According to LDA, RhCo2Cu2Al5 in C2/m has a theoretical energy gap of 0.00 eV.